Simulation summary

With r²SCAN on HSE06 geometries, we obtain for the Mg_Ga–Al_Ga center in wurtzite gallium(III) nitride (charge 0, spin 1/2, about C1 symmetry, nucleus: Ga with 4 N at 1.91 to 1.96 Å, 1.91 Å from the atom with the most spin, the higher in isotropic coupling's size of 2 such) (remark: may not be the lowest state of this charge; not fully relaxed; the cell is far too small for this state; the isotropic part lacks core polarization; in a test radical the isotropic part was over 25% off the all-electron value) an isotropic ⁶⁹Ga hyperfine coupling a of -27.0 MHz and an axial ⁶⁹Ga hyperfine coupling b (A∥ = a + 2b) of 0.70 MHz.